First-principles data

r²SCAN gives hexagonal SrGaGe (strontium gallium germanide) in P63/mmc a ħω_max of 30 meV.
HSE gives the N 1s core level of Ta4C3N in Pm-3m a binding energy relative to the Fermi level of 397.76 eV.
r²SCAN predicts that rhombohedral Sr3LaNb3O12 (strontium lanthanum niobium oxide) in R3 (for T = 300 K) has a median free path of the heat carriers of 31 nm, a κ-weighted median phonon speed of 3.2 km s⁻¹ and a median relaxation time τ of the heat carriers of 6.3 ps.
r²SCAN+rVV10 gives rhombohedral germanium(II) selenide in R-3m (for T = 600 K) a cutoff frequency for 50% of the phonon heat transport of 46 cm⁻¹ and a cutoff frequency for 90% of the phonon heat transport of 102 cm⁻¹.
r²SCAN+rVV10 gives tetragonal cadmium telluromolybdate in P-421m a mean phonon frequency ⟨ω⟩ for Cd atoms of 128 cm⁻¹, a mean phonon frequency ⟨ω⟩ for Mo atoms of 281 cm⁻¹, a mean phonon frequency ⟨ω⟩ for Te atoms of 175 cm⁻¹ and a mean phonon frequency ⟨ω⟩ for O atoms of 426 cm⁻¹.
r²SCAN gives Ruddlesden-Popper SrSm2Al2O7 a √⟨u_c²⟩ of Sr at 298 K of 0.073 Å, a Sr RMS displacement ⊥ c at 298 K of 0.068 Å, a √⟨u_c²⟩ of Sm at 298 K of 0.052 Å, a Sm RMS displacement ⊥ c at 298 K of 0.066 Å, a √⟨u_c²⟩ of Al at 298 K of 0.070 Å and an Al RMS displacement ⊥ c at 298 K of 0.053 Å.
r²SCAN gives rhombohedral SrBi2Al2O7 (strontium bismuth aluminum oxide) in R32 an energy above the convex hull of 63 meV/atom, an E_coh of 5.21 eV per atom, a density of 5.60 g/cm^3 and a formation energy with SOC of -2.362 eV per atom.
r²SCAN gives KAg3S2 in Fd-3m (remark: has imaginary modes) a phonon ω_min (imaginary modes negative) of -19 cm⁻¹, a largest phonon frequency in the Brillouin zone of 318 cm⁻¹ and a highest zone-centre LO frequency of 318 cm⁻¹.
r²SCAN gives orthorhombic Mn3Ge (manganese germanide) in Pmmn a largest phonon frequency in the Brillouin zone of 272 cm⁻¹, an average phonon frequency of 175 cm⁻¹, a Debye temp. (from avg. phonon frequency) of 337 K, a largest frequency gap in the phonon band structure of 0 cm⁻¹, a ZPE of 32.6 meV/atom and a cV(298 K) of 0.394 kJ/(kg K).
r²SCAN+U gives orthorhombic ZnFeF4 (zinc iron fluoride) in Cmmm (for T = 300 K) a κL along a of 6.2 W/mK, a phonon thermal conductivity along b of 6.1 W/mK and a κ_lat (c axis) of 8.7 W/mK.
r²SCAN and HSE06 predicts that orthorhombic TbCu(SO4)(OH)3 in Pnma has a clamped-ion dielectric permittivity ε(∞) of 2.80, an ionic contribution to the dielectric constant of 4.89, an index of refraction of 1.67, a Δn of 0.045, a normal-incidence reflectivity from ε∞ of 0.064 and an electronic polarizability of 12.3 Å³ per formula unit.
r²SCAN predicts that tetragonal CaMg6ZnO8 (calcium magnesium zinc oxide) in P4/mmm (for T = 300 K) has a lattice component of thermal conductivity (κl) of 9.1 W/mK, a lattice thermal conductivity κl in the absence of isotopic disorder of 9.3 W/mK, a lattice thermal conductivity at a crystallite size of 100 nm of 5.4 W/mK, a phonon thermal diffusivity Dph of 2.8 mm²/s, a CV of 3.22 MJ/(m³ K) and a mode-heat-capacity-weighted average anharmonic linewidth as a percentage of frequency of 2.7.
r²SCAN gives tetragonal Ag2BeSnS4 (silver beryllium tin sulfide) in I-4 a maximum polar-mode LO frequency ωLO of 532 cm⁻¹.
r²SCAN predicts that orthorhombic SrTb2S4 (strontium terbium sulfide) in Pnma (for T = 300 K) has a median free path of the heat carriers of 32 nm, a κ-weighted median phonon speed of 2.2 km s⁻¹ and a median relaxation time τ of the heat carriers of 12 ps.
r²SCAN gives Ba 3d core electrons in rhombohedral Ba2PtInO6 (barium platinum indium oxide) in R-3m (reference: barium, in space group 229) a binding energy relative to the Fermi level of 778.51 eV, a core-level ΔEb of -1.99 eV, a ΔBE (initial-state contribution) of -3.36 eV and a final-state part of the XPS binding energy shift of 1.37 eV.
r²SCAN+rVV10 gives wurtzite indium monoarsenide in P63mc a pressure coefficient of the highest-frequency mode of 4.6 cm-1/GPa, a Grüneisen constant of the highest-frequency vibration of 1.27, a lowest mode Grüneisen constant from 50 cm-1 upwards of 0.7 and a bulk modulus of 60 GPa. Experimentally, InAs (zincblende, F-43m) has a bulk modulus of 60 GPa.
r²SCAN and r²SCAN+rVV10 gives rhombohedral Sn4GeTe4Se in R3m a maximum polar-mode LO frequency ωLO of 157 cm⁻¹.
HSE06+SOC gives negative charge carriers (e⁻) in monoclinic Ge3As2P in C2/m a thermoelectric power at 600 K and a carrier density of 1e+18 cm⁻³ of -619 μV K⁻¹, a thermoelectric power at 600 K and a carrier density of 1e+19 cm⁻³ of -423 μV K⁻¹, a thermoelectric power at 600 K and a carrier density of 1e+20 cm⁻³ of -240 μV K⁻¹ and a thermoelectric power at 600 K and a carrier density of 1e+21 cm⁻³ of -101 μV K⁻¹.
r²SCAN predicts that MgTe6O13 in R-3 has an ε(0) of 24.2.
r²SCAN gives triclinic Y3(BO3)S3 in P-1 (for T = 300 K) a cutoff frequency for 50% of the phonon heat transport of 58 cm⁻¹ and a cutoff frequency for 90% of the phonon heat transport of 153 cm⁻¹.
r²SCAN predicts that α-LiSiON (for T = 600 K) has a lattice component of thermal conductivity (κl) of 9.9 W/mK, a lattice thermal conductivity κl in the absence of isotopic disorder of 10 W/mK, a lattice thermal conductivity at a crystallite size of 100 nm of 7.5 W/mK, a phonon thermal diffusivity Dph of 2.7 mm²/s, a CV of 3.64 MJ/(m³ K) and a mode-heat-capacity-weighted average anharmonic linewidth as a percentage of frequency of 2.1.
r²SCAN predicts that Sc4N2S3 in C2/m (at 600 K) has a frequency at 50% cumulative lattice thermal conductivity for 100 nm grains of 106 cm⁻¹ and a frequency at 90% cumulative lattice thermal conductivity for 100 nm grains of 299 cm⁻¹.
r²SCAN+SOC gives hole transport in orthorhombic K2SiAs2 in Ibam a thermoelectric power at 900 K and a carrier density of 1e+18 cm⁻³ of 696 μV K⁻¹, a thermoelectric power at 900 K and a carrier density of 1e+19 cm⁻³ of 507 μV K⁻¹, a thermoelectric power at 900 K and a carrier density of 1e+20 cm⁻³ of 310 μV K⁻¹ and a thermoelectric power at 900 K and a carrier density of 1e+21 cm⁻³ of 119 μV K⁻¹.
r²SCAN predicts that Ba4CaMg3 in Pmmm has a transition temperature Tc calculated with μ* set to 0.10 of 0.32 K and a transition temperature Tc calculated with μ* set to 0.16 of 0.00 K.